Computed values

[LAK on r²SCAN geometries] amorphous InGaZnO4 (cooled at 270 K/ps), O atom (bonded to 1 In, 1 Ga and 1 Zn; 2.68 Å from the defect) at an O vacancy holding two H (charge 0; as two H on metals; the missing O was bonded to 2 Ga and 1 Zn; nearest metals Zn at 1.8 Å, Ga at 2.0 Å, Ga at 2.2 Å, In at 3.6 Å and Zn at 3.7 Å) (remark: such values missed their lab check; a learned potential made the glass; includes a lasting rearrangement of the glass): quadrupole coupling C_Q of ¹⁷O = 4.33 MHz
[r²SCAN with semicore states] amorphous multicomponent oxide with In, Ga and Zn cations in a mole ratio of 3:1:2, O atom (bonded to 2 In and 1 Zn at 1.94 to 2.20 Å), pristine, quenched model 3 (remark: such values missed their lab check; a learned potential made the glass): quadrupole coupling C_Q of ¹⁷O = 3.38 MHz